Simulation summary

| formula | symmetry | theory | work function [eV] |
|---|---|---|---|
| Nb6VGe(210) slab | Pm-3, No. 200 | DFT (r2SCAN) | 4.2 |
| Ti2BC(40-3) slab | C2/m, No. 12 | DFT (r2SCAN) | 4.0 |